Computed values

| formula | symmetry | theory | result |
|---|---|---|---|
| SrSbSeF | P21/m | r2SCAN | −ε1/ε2 at 633 nm 0.35; reflectance at 633 nm 51 %; visible light transmission (VLT) at 10 nm film thickness 75 % |
| Y2ONCl | P3m1 | r2SCAN+D4 | E_f -2.9 eV per atom |